Simulation summary

- unsupported (001) nanosheet comprising 6 cationic layers of m-HfO₂ (P21/c), 2×1 cell, bare, doped with 2 In for Hf and 1 O vacancy per 53 Å² cell, dopants in the outermost cation layer: PBEsol on r²SCAN+rVV10 geometries (remark: the same calculation in r2SCAN+rVV10 missed its lab check) E_seg of In from mid-film, negative = favorable -1.021 eV per In